{"formula": "zinc-blende cadmium telluride", "sg": "F-43m", "case": "[110] axis strained uniaxially by -0.8%", "xc": "DFT-HSE06", "density [g/cm³]": 5.654, "mean distance to the nearest neighbour [Å]": 2.838, "shortest distance from Te to its first shell of neighbours [Å]": 2.838, "longest distance from Te to its first shell of neighbours [Å]": 2.841, "mean transverse strain [%]": 0.260, "experiment": "unstrained CdTe (cubic, F-43m): density = 5.86 g/cm³"}
{"formula": "AuAgCu₂", "sg": "P4/mmm", "xc": "HISS", "volume [Å³ per atom]": 14.8}
{"formula": "Sc2HfN", "sg": "Immm", "case": "+1.2% biaxial strain in the (001) plane", "xc": "DFT-r2SCAN", "longest distance from N to its first shell of neighbours [Å]": 2.250, "strain normal to the (001) plane [%]": -0.682}
{"formula": "TiV₂Au", "sg": "F-43m", "case": "in the TiV₂Ir lattice", "xc": "MS1", "density of states within about 0.2 eV of the Fermi level [states/eV per atom]": 1.124, "mean Fermi velocity [10⁵ m/s]": 2.335}
{"formula": "ZnNi₂In", "sg": "P6₃/mmc", "xc": "DFT-r2SCAN", "density [g/cm³]": 8.779, "mean distance to the nearest neighbour [Å]": 2.485, "lattice constant a [Å]": 4.085, "lattice constant c [Å]": 7.792, "mean distance from the Zn site to its 6 nearest neighbours [Å]": 2.447}
{"formula": "MgSnTe", "sg": "F-43m", "xc": "PET-MAD-S 1.6 (machine-learned potential)", "lowest optical phonon at the zone centre (negative if imaginary) [cm⁻¹]": -73.25}
{"formula": "B4PAs2Sb", "sg": "R3m", "case": "+0.5% biaxial strain in the (11-20) plane", "xc": "GFN1-xTB (tight binding)", "remark": "without LO-TO splitting", "highest zone-center phonon [cm⁻¹]": 758}
{"formula": "Mg2YCu2", "sg": "I4/mmm", "case": "on the lattice of Mg2YPd2", "xc": "r2SCAN+rVV10", "density of states within about 0.2 eV of the Fermi level [states/eV per atom]": 0.546}
{"formula": "Mg3BN3", "sg": "P4/mmm", "case": "-2% biaxial strain in the (001) plane", "xc": "PET-OMat-S (machine-learned potential)", "energy relative to the unstrained cell [meV/atom]": 7.050, "mean in-plane stress, positive in tension [GPa]": -5.456}
{"formula": "HfZrTiS₆", "sg": "Cm", "xc": "MACE-MPA-0+D3(BJ) (machine-learned potential)", "shear modulus (Hill average) [GPa]": 25.59, "Young's modulus (Hill average) [GPa]": 64.47, "highest zone-centre vibration of the computed cell [cm⁻¹]": 343.4, "Poisson's ratio (Hill average)": 0.260}
{"formula": "SnSi₂C₃", "sg": "Imm2", "xc": "DFT-HSE06", "calculated band gap [eV]": 1.87}
{"formula": "Y₄AsBiSb₂", "sg": "Cmmm", "xc": "DFT (LDA)", "volume [Å³ per atom]": 26.9}
{"formula": "Hg₅SSe₄", "sg": "I4/mmm", "xc": "DFT-PBEsol", "volume [Å³ per atom]": 22.3}
{"formula": "Cs₂KCo₃Se₆", "sg": "C2/m", "case": "under biaxial strain of -2.4% in the (100) plane", "xc": "DFT-PBEsol", "energy relative to the unstrained cell [meV/atom]": 7.554, "mean in-plane stress, positive in tension [GPa]": -2.357}
{"formula": "Hf3TiO8", "sg": "C2/m", "xc": "r2SCAN+D3(BJ)", "volume [Å³ per atom]": 11.9}
{"formula": "Zr₂TiAu", "sg": "P4/mmm", "case": "under biaxial strain of +0.8% in the (100) plane", "xc": "optB86b-vdW", "density of states within about 0.2 eV of the Fermi level [states/eV per atom]": 0.890}
{"formula": "ZnRhF₆", "sg": "R-3", "case": "under biaxial strain of +0.8% in the (0001) plane", "xc": "r2SCAN+rVV10", "largest spin moment on one atom [μB]": 0.640}
{"formula": "NbMo₂AlC₂", "sg": "P6₃/mmc", "xc": "DFT-PBEsol", "formation energy [eV per atom]": -0.37}
{"formula": "CaAg₅Ga", "sg": "I-4m2", "xc": "DFT-r2SCAN", "density [g/cm³]": 8.055, "mean distance to the nearest neighbour [Å]": 2.779, "lattice constant a [Å]": 7.088, "lattice constant c [Å]": 5.327, "mean distance from the Ga site to its 10 nearest neighbours [Å]": 2.845}
{"formula": "SrRhGe₃", "sg": "I4mm", "xc": "DFT-PBEsol", "volume [Å³ per atom]": 19.7}
{"formula": "GeCu2O4", "sg": "C2/c", "case": "+2.4% uniaxial strain along [100]", "xc": "DFT-HSE06", "calculated band gap [eV]": 3.21}
{"formula": "NiAs-type niobium monosulfide", "sg": "P6₃/mmc", "case": "ε_biax = +3% in the (10-10) plane, all other strains zero", "xc": "HISS", "density of states within about 0.2 eV of the Fermi level [states/eV per atom]": 0.519, "mean Fermi velocity [10⁵ m/s]": 7.220, "energy relative to the unstrained cell [meV/atom]": 39.50, "mean in-plane stress, positive in tension [GPa]": 13.04}
{"formula": "CaMg₂Te₃", "sg": "Immm", "xc": "DFT-r2SCAN", "lowest optical phonon at the zone centre (negative if imaginary) [cm⁻¹]": 58.43}
{"formula": "Cu₂HgSiSeS₂Te", "sg": "Cm", "case": "[100] axis strained uniaxially by -1%", "xc": "DFT-r2SCAN", "remark": "without LO-TO splitting", "highest zone-center phonon [cm⁻¹]": 460}
{"formula": "In5GaSb5As", "sg": "P3m1", "xc": "DFT-PBEsol", "volume [Å³ per atom]": 32.5}
{"formula": "TiW₂C₂", "sg": "Immm", "xc": "r2SCAN+D3(BJ)", "formation energy [eV per atom]": -0.38}
{"formula": "BaLa₂Zn₂", "sg": "Cmmm", "xc": "PET-OMat-S (machine-learned potential)", "lowest optical phonon at the zone centre (negative if imaginary) [cm⁻¹]": 25.99}
{"formula": "SbS2", "sg": "C2/m", "xc": "SCAN+rVV10", "calculated band gap [eV]": 0.93}
{"formula": "GeSiC", "sg": "Imm2", "xc": "vdW-DF3-opt2", "density of states within about 0.2 eV of the Fermi level [states/eV per atom]": 0.064}
{"formula": "zirconium germanate (ZrGeO₄)", "sg": "I4₁/amd", "xc": "DFT-r2SCAN", "electron effective mass [electron masses]": 0.66}
{"formula": "2H-SiC", "sg": "P63mc", "case": "+2.4% biaxial strain in the (11-20) plane, other dimensions held", "xc": "r2SCAN0", "calculated band gap [eV]": 4.02, "experiment": "unstrained SiC (2H, P63mc): band gap = 3.3 eV"}
{"formula": "NbIrAgPt", "sg": "Pmmm", "xc": "WC", "density of states within about 0.2 eV of the Fermi level [states/eV per atom]": 1.050, "mean Fermi velocity [10⁵ m/s]": 2.930}